DFT results

When triclinic ZnGaAlSe3Te (P1) is calculated with N12, the harmonic mean of the directional hole effective masses is 0.331 m_e.
When monoclinic Ba2Si3O8 (P2_1) (biaxial ε∥ = -0.75%, (001) plane) is calculated with r²SCAN+D3(BJ)-ATM (remark: doubtful), the harmonic mean of the directional hole effective masses is 5.280 m_e.
We ran r²SCAN on orthorhombic Sr4TiGeO8 (Cmmm) (remark: doubtful) and found that its harmonic mean of the directional hole effective masses is 1.460 m_e.
We ran r²SCAN on R-Nb2O5 (C2/m) and found that its harmonic mean of the directional hole effective masses is 1.917 m_e.
When triclinic C14H12Br4 (P-1) (P = 0.5 GPa) is calculated with rVV10, the harmonic mean of the directional hole effective masses is 1.375 m_e.
When trigonal CsPdO6Cl (P312) is calculated with r²SCAN (remark: doubtful), the harmonic mean of the directional hole effective masses is 4.017 m_e.
We ran GGA-PBEsol on Li4IrO4 (I4/m) (remark: not the ground state; doubtful) and found that its harmonic mean of the directional hole effective masses is 6.153 m_e.
We ran r²SCAN on tetragonal MgCu2SnTe4 (I-42m) and found that its harmonic mean of the directional hole effective masses is 0.166 m_e, its GH is 19.74 GPa, its E_Hill is 52.04 GPa, its elastic stiffness c11 is 62.98 GPa and its elastic stiffness c12 is 39.88 GPa.
When monoclinic SnGe5SeTe5 (Pm) is calculated with GGA-PBEsol (remark: doubtful: the gap is so narrow that the bands may be inverted), the harmonic mean of the directional hole effective masses is 0.085 m_e.
When Si2C3 (C2/m) is calculated with MS0, the harmonic mean of the directional hole effective masses is 0.454 m_e and the median energy of optical excitations is 6.714 eV.
We ran GGA-PBEsol on trigonal Cd2Mg6S5Te3 (P3m1) and found that its harmonic mean of the directional hole effective masses is 0.328 m_e.
We ran rSCAN on La2Te2HF (P-6m2) and found that its harmonic mean of the directional hole effective masses is 0.639 m_e.
We ran TM on Cs4Au2BiP (Amm2) and found that its harmonic mean of the directional hole effective masses is 1.013 m_e.
When BaZrS4 (C2/c) is calculated with GGA-PBEsol (remark: doubtful), the harmonic mean of the directional hole effective masses is 1.144 m_e.
When Cs2TeCl4Br2 (I4/mmm) is calculated with DFT-LDA, the harmonic mean of the directional hole effective masses is 1.224 m_e.
We ran HLE17 on orthorhombic PbZn3S2Se2 (Pmm2) (remark: doubtful) and found that its harmonic mean of the directional hole effective masses is 1.193 m_e.
When hexagonal AsCl5 (P6_3/mmc) is calculated with HSE06+D3 (remark: doubtful), the harmonic mean of the directional hole effective masses is 4.313 m_e.
When monoclinic ThSnSe3 (P2_1/m) is calculated with MS1, the harmonic mean of the directional hole effective masses is 0.712 m_e.
We ran GGA-PBEsol on wurtz-stannite AgCd2GaS4 (-1.2% strain applied along the [001] axis) and found that its harmonic mean of the directional hole effective masses is 0.375 m_e, its elastic strain energy is 0.871 meV/atom and its uniaxial stress σ (positive in tension) is -0.918 GPa.
We ran r²SCAN on TlPbBr3 (Pnma) and found that its harmonic mean of the directional hole effective masses is 0.758 m_e.
We ran TASK on Ne (Fm-3m) (remark: doubtful) and found that its harmonic mean of the directional hole effective masses is 7.037 m_e.
We ran TASK on monoclinic Ga2Te2S3 (C2/m) and found that its harmonic mean of the directional hole effective masses is 0.279 m_e.
We ran LAK on Rb4CdAs2 (R-3m) (on the lattice of K4CdAs2) and found that its harmonic mean of the directional hole effective masses is 1.755 m_e.
When cubic Ba2HgMoO6 (Fm-3m) is calculated with r²SCAN+rVV10 (remark: doubtful), the harmonic mean of the directional hole effective masses is 0.558 m_e.